{"compound": "RhCo6Al", "space_group": "P-6m2", "method": "vdW-DF2", "density of states within about 0.2 eV of the Fermi level [states/eV per atom]": 1.312, "spin polarisation near the Fermi level [%]": -56.41, "largest spin moment on one atom [μB]": 1.486}
{"compound": "HgGeBi2", "space_group": "I-42d, no. 122", "method": "LDA", "density of states within about 0.2 eV of the Fermi level [states/eV per atom]": 0.168}
{"compound": "ordered Ga0.4In0.6N", "space_group": "I4/mmm, no. 139", "method": "OFR2", "density of states within about 0.2 eV of the Fermi level [states/eV per atom]": 0.086}
{"compound": "NbW5Mo", "space_group": "Fmm2, no. 42", "system": "(010)-plane biaxial strain: -1%", "method": "PBEsol", "density of states within about 0.2 eV of the Fermi level [states/eV per atom]": 0.423, "energy relative to the unstrained cell [meV/atom]": 5.368, "mean in-plane stress, positive in tension [GPa]": -5.492}
{"compound": "IrCuHgGa", "space_group": "I-4m2, no. 119", "method": "PBEsol", "density of states within about 0.2 eV of the Fermi level [states/eV per atom]": 0.368, "mean Fermi velocity [10⁵ m/s]": 6.363}
{"compound": "ordered W1.5Mo0.5Si", "space_group": "Fmm2, no. 42", "method": "r²SCAN", "density of states within about 0.2 eV of the Fermi level [states/eV per atom]": 0.574}
{"compound": "B2 NiMn", "method": "PBEsol", "density of states within about 0.2 eV of the Fermi level [states/eV per atom]": 0.765, "mean Fermi velocity [10⁵ m/s]": 3.305, "spin polarisation near the Fermi level [%]": -66.33, "largest spin moment on one atom [μB]": 3.342}
{"compound": "FeIr4In3", "space_group": "P4/mmm, no. 123", "method": "LDA", "density of states within about 0.2 eV of the Fermi level [states/eV per atom]": 0.545, "spin polarisation near the Fermi level [%]": -19.62, "largest spin moment on one atom [μB]": 3.080, "magnetocrystalline anisotropy (positive for an easy axis) [meV/atom]": 0.581, "magnetocrystalline anisotropy per volume (positive for an easy axis) [MJ/m³]": 6.064, "orbital moment of the most magnetic element [μB]": 0.126}
{"compound": "PdNiGe2", "space_group": "P21/m", "system": "-1.2% uniaxial strain along [001]", "method": "r²SCAN", "density of states within about 0.2 eV of the Fermi level [states/eV per atom]": 0.315, "energy relative to the unstrained cell [meV/atom]": 0.810, "uniaxial stress, positive in tension [GPa]": -1.515}
{"compound": "La2Zn5Al3", "space_group": "P-4m2", "system": "at 3 GPa", "method": "SOGGA", "remark": "doubtful", "density of states within about 0.2 eV of the Fermi level [states/eV per atom]": 0.380}
{"compound": "MnPd3Co3Pt", "space_group": "P4mm, no. 99", "system": "fixed MnFe3Co3Pt cell", "method": "TM", "density of states within about 0.2 eV of the Fermi level [states/eV per atom]": 0.878, "spin polarisation near the Fermi level [%]": -39.70, "largest spin moment on one atom [μB]": 3.236}
{"compound": "TaAl8", "space_group": "I4/mmm, no. 139", "method": "PBEsol", "density of states within about 0.2 eV of the Fermi level [states/eV per atom]": 0.565}